DFT results

Formula & Space group & System & Theory & Remark & Substitutional energy [eV] \\
\hline
WMoSi2 & P4mm & substitutional Mn on the Mo site (Mn_Mo), 1 in every 8 substituted & HSE06 & doubtful: it includes the strain energy of another functional's geometry & 2.42 \\
Cs4CdZnPb2 & C2/m & substitutional Hg on the Zn site (Hg_Zn), 1 in every 4 substituted & r2SCAN+rVV10 & - & -0.40 \\